DFT results

crystal & system & functional & result \\
\hline
gaseous In(MeCp)Me & name: methyl(methylcyclopentadienyl)indium & ωB97M-V//ωB97X-D3(BJ) & energy change on structural relaxation of the cation after vertical ionization -0.92 eV; E$_{anion}$(relaxed) − E$_{anion}$(vertical attachment) for an anion that rearranges -0.69 eV \\
gaseous InCl3(NH3) & name: amminetrichloroindium & ωB97M-V//ωB97X-D3(BJ) & energy change on structural relaxation of the cation after vertical ionization -1.02 eV; ΔE for anion relaxation from the neutral equilibrium structure -1.21 eV \\
gaseous SnCl2(CO) & name: carbonyldichlorotin & ωB97M-V//ωB97X-D3(BJ) & energy change on structural relaxation of the cation after vertical ionization -0.43 eV; anion ΔE$_{relax}$ (neutral geometry → loosely bound fragments) -0.74 eV \\
gaseous Ir(NH2)3 & name: triamidoiridium & ωB97M-V//ωB97X-D3(BJ) & energy change on structural relaxation of the cation after vertical ionization -0.01 eV \\